DFT results

Compound, System, Theory, Remark, IR intensity per cell with the field normal to the surface [km/mol]
α-cristobalite SiO₂(101) with a single-silanol density of 4.9 nm⁻², "band of the bend of OH bonded to Si (mixed with the Si-O stretch of OH bonded to Si; motion of the slab's own bonds; one mode per cell) at the reacting site before the step O-H* + SiH3(NiPr2) → O-SiH3* + HNiPr2, simulation cell of 1.6 nm²", PBEsol, not checked against measurements, 11
amorphous InGaZnO₄ with 6.9 OH/nm², "band of the Ga-O stretch of OH bonded to Ga (the lower in wavenumber of 2 such; one mode per cell) at the reacting site after the step O-H* + AlMe3 → O-AlMe2* + CH4, simulation cell of 1.2 nm²", PBEsol, "not checked against measurements; one small patch, and a learned potential made the glass; the product may have lower forms", 3.3
β-Si₃N₄(0001) surface terminated with 6.0 NH₂ and 6.0 NH per nm², "band of the bend of NH bonded to two Si (one mode per cell) at the reacting site after the step N-MoF5* + NH3 → N-MoF4(NH2)* + HF (earlier: MoF6 binds at N-H and loses F as HF; one surface proton had also moved), simulation cell of 1.5 nm²", r2SCAN+rVV10, not checked against measurements; the product may have lower forms, 1.6
clean (100) face of silicon with p(2×2)-ordered buckled dimers, "band of the umbrella of CH3 bonded to Si (3 modes per cell) at the reacting site after the step SiMe3Cl → SiMe3* + Cl*, simulation cell of 1.2 nm²", PBEsol, not checked against measurements; the product may have lower forms, 7.0